{"compound": "YCuOSe", "space_group": "P4/nmm", "system": "under 2.5 GPa pressure", "method": "DFT-HSE06", "mean atomic volume [Å³ per atom]": 16.0}
{"compound": "In4Bi3N", "space_group": "P-43m", "method": "DFT-PBEsol", "electronic density of states near the Fermi level (within about 0.4 eV) [states/eV per atom]": 0.496, "Γ-point frequency of the computational cell's topmost phonon branch [1/cm]": 391.2}
{"compound": "Mg2Pd", "space_group": "I4/mmm", "method": "PET-OMat-S (machine-learned potential)", "enthalpy of formation [eV/atom]": -0.52}
{"compound": "TiMoSi4", "space_group": "F222", "method": "DFT-PBEsol", "enthalpy of formation [eV/atom]": -0.62}
{"compound": "CdGe2As2", "space_group": "R-3m", "method": "DFT-HSE06", "calculated Eg [eV]": 0.00}
{"compound": "TaTiSi2P2", "space_group": "P4mm", "method": "PET-OMAD-S (machine-learned potential)", "lowest ω_opt(Γ) (< 0 if imaginary) [1/cm]": 142.9}
{"compound": "Cd5SSe3Te", "space_group": "R3m", "method": "PET-OMAD-S (machine-learned potential)", "lowest ω_opt(Γ) (< 0 if imaginary) [1/cm]": 20.23}
{"compound": "W3Rh", "space_group": "Pm-3n", "method": "DFT-r2SCAN", "electronic density of states near the Fermi level (within about 0.2 eV) [states/eV per atom]": 1.036}
{"compound": "Ag4SiGeTe6", "space_group": "Cm", "method": "DFT-HSE06", "mean atomic volume [Å³ per atom]": 31.1}
{"compound": "RbP3", "space_group": "I4/mcm", "method": "PET-OMAD-S (machine-learned potential)", "mean atomic volume [Å³ per atom]": 31.8}
{"compound": "Lu2SbTe", "space_group": "C2/m", "method": "PET-OMAD-S (machine-learned potential)", "remark": "doubtful: it relaxed to a cell whose proportions differ from the given one's by over 8%", "Γ-point frequency of the computational cell's topmost phonon branch [1/cm]": 141.4}
{"compound": "ZnAgIn", "space_group": "P4/nmm", "method": "DFT-PBEsol", "remark": "without LO-TO splitting", "highest optical phonon frequency at Γ [1/cm]": 180}
{"compound": "AgCuIn2Bi2", "space_group": "F222", "method": "MS0", "enthalpy of formation [eV/atom]": 0.07}
{"compound": "BaPdAlSi2", "space_group": "I-4m2", "method": "r2SCAN+rVV10", "enthalpy of formation [eV/atom]": -0.57}
{"compound": "CaAg2In", "space_group": "Fm-3m", "system": "under 1.5 GPa pressure", "method": "r2SCAN-L", "mean atomic volume [Å³ per atom]": 21.3}
{"compound": "TiPt2Se4Te2", "space_group": "P-3m1", "method": "optB88-vdW", "remark": "doubtful: it includes the strain energy of another functional's geometry", "enthalpy of formation [eV/atom]": -0.59}